DFT results

α-cristobalite SiO$_2$(101) surface with 4.9 single silanol groups per nm², band of the O-H stretch of hydrogen-bonded OH bonded to Si (one mode per cell) at the reacting site after the step O-H* + Hf(MeCp)2Me(OMe) → O-Hf(MeCp)2Me* + MeOH, computational cell 1.6 nm² in area / r²SCAN+rVV10 (remark: the product may have lower forms) / average interatomic distance in the bonds that stretch: 0.971 Å / axial component of the bond's Cartesian interatomic force constant: 44.2 eV/Å² / H···C hydrogen bond distance: 2.19 Å
baddeleyite (zirconium dioxide), complex of C substituting for O and Sr substituting for Zr, charge +2, at a 3-fold site of O, C1 symmetry, local vibrational mode: the 2nd highest of 3, an asymmetric O-C-O stretch / RPBE at r²SCAN's lattice (remark: its lab check passed, but had no case like this; the structure may be metastable in r2SCAN) / ω$_{harm}$: 1181 cm⁻¹
trigonal tantalum hemicarbide (Ta$_2$C) (No. 164), B interstitial, competing low-energy geometry, B_C plus the kicked-out C in an off-lattice position, B coordination: 6 Ta + 1 C, d(B–nearest ideal C site) = 0.11 Å / r2SCAN / B vibrational energy ħω (lowest of three modes, frozen host lattice): 85 meV / ħω_2 of B in the frozen host (ω$_1$ ≤ ω$_2$ ≤ ω$_3$): 89 meV / vibrational quantum hν of B in a rigid host (stiffest of three modes): 89 meV
diffusion of the interstitial N along the coincidence interface of RuAl(110) with O-terminated α-quartz SiO2(0001), surface cell ratio 10:6, misorientation 0°, ε1 = 1.1% and ε2 = -1% in SiO$_2$ / PBEsol (remark: the same calculation in r2SCAN missed its lab check; an idealized interface; not relaxed in its magnetic state; the interface was relaxed in a higher electronic state) / E$_m$ along [001]: 1.84 eV / E$_m$ along [1-10]: 1.84 eV / lowest-direction migration energy relative to bulk: 0.04 eV / migration barrier in the easiest direction minus the bulk's, plus the segregation energy: -1.34 eV
hexagonal lanthana (No. 164), complex of N substituting for O and N substituting for O, charge -1, spin 1/2, on the O site with 6 La at a mean 2.73 Å and the O site with 4 La at a mean 2.39 Å, about Cs symmetry, nucleus: La with 6 O at 2.37 to 2.86 Å and 1 N at 2.39 Å, 5.08 Å from the atom with the most spin / r²SCAN on HSE06 geometries (remark: this charge is never the stable one; the isotropic part lacks core polarization) / isotropic HFCC for lanthanum-139: 29.0 MHz / b(¹³⁹La) (A∥ = a$_{iso}$ + 2b): 2.20 MHz
fluorinated monoclinic HfO2(001), with 7.6 bridging F per nm², Si atom (in C6H15O3Si; bonded to 3 O, and to O of the surface) of reacted Si(OEt)4 (split into C6H15O3Si (on Hf and O) and C2H5O (on Hf)), coverage 0.95 per nm² / r²SCAN on r²SCAN+rVV10 geometries (remark: one of several forms of this termination; the surface is metastable, as it has a lower form; other products may be lower) / ground-state Bader charge of Si: 3.20 e / q$_{Bader}$(Si) with the core hole (hole charge included): 3.41 e / Bader electrons gained by the adsorbate upon core-hole creation (overestimates the charge transfer): 0.26
wurtzite GaN (P63mc), Sc on Ga's site next to interstitial F, charge 0, spin 1/2, about Cs symmetry, nucleus: F with 1 Sc at 1.94 Å and 1 N at 2.17 Å, part of the defect, 2.17 Å from the atom with the most spin / HSE06 (remark: this charge is never the stable one; in a test radical the isotropic part was over 25% off the all-electron value) / principal value of A(¹⁹F) with the smallest magnitude: 170 MHz / ¹⁹F principal hyperfine coupling constant (intermediate in magnitude): 171 MHz / ¹⁹F hyperfine A-tensor eigenvalue with the largest absolute value: 610 MHz / core-polarisation correction to a$_{iso}$(¹⁹F): -98.1 MHz
superlattice of alternating (110) layers of perovskite SrTiO$_3$ and SrZrO$_3$, 3:1 cation-layer sequence, relaxed to zero stress, P21, a$_{pc}$ ≤ b$_{pc}$ / PBEsol on r²SCAN+rVV10 geometries (remark: not checked against measurements) / mean Sr Born charge Z* parallel to a: 2.48 e / ⟨Z*$_{bb}$⟩ of Sr: 2.60 e / average Born effective charge of Sr along the c axis: 2.53 e / mean Ti Born charge Z* parallel to a: 6.68 e / ⟨Z*$_{bb}$⟩ of Ti: 6.72 e / average Born effective charge of Ti along the c axis: 5.94 e
near-interface hydrogen interstitial in Al$_2$O$_3$/4H-SiC(0001), 2.5 Å into the 4H-SiC from interface 2, the C face, (000-1), of 4H-SiC against Al2O3, bonded to 1 C + 1 Si at charge +1, bonded to 1 C at charge -1 / HSE06 (remark: one site in one model; shallow levels aren't counted) / most stable defect charge state at the valence-band edge of 4H-SiC: 1 e / stable charge state at the CBM of 4H-SiC: -1 e
fluorinated α-Al2O3(0001), with 10.2 F per nm², ligand transfer F* + CCl4 → Cl* + CFCl3, which hands Cl to a top Al atom (originally bonded to 2 O and 2 F), 1.37 nm² cell / r²SCAN+rVV10 (remark: not checked against measurements; the starting site has a lower form) / binding energy of the reactant on the surface before reaction (negative if bound): -0.43 eV / E$_{rxn}$, isolated reactants to isolated products: -0.06 eV / reaction energy from the separated reactants to the adsorbed products, before desorption: -0.41 eV / reaction energy of the product desorption step: 0.35 eV
SiH$_3$SiH$_2$ on F/Ru(0001) at an F precoverage of 11.8 atoms/nm², slab area 1.02 × 10⁻¹⁴ cm² per cell / rev-vdW-DF2 (remark: an adsorbed state may be short-lived) / minimum adsorbate–surface Si–Ru distance: 2.40 Å / minimum adsorbate–surface H–Ru distance: 1.76 Å / longest Si–H bond in the adsorbed species: 1.67 Å / d(Si–Si) in the adsorbate: 2.36 Å
silicon-rich hydrogenated amorphous silicon nitride (SiN:H) with 13% H (modelled as Si52N56H16), reaction Si-Si + HCl → Si-Cl + H-Si of one molecule with one Si-Si bond, at one 2.43 Å bond picked for a low transition state, with the attacked Si bonded to 3 N and 1 Si, and the leaving Si to 1 H, 2 N and 1 Si at angles of 106°, 110° and 117° to the bond / r²SCAN+rVV10 (remark: the glass is a bond-switching model) / ZPE(pre-reaction complex) − ZPE(free molecule) − ZPE(empty glass): 0.06 eV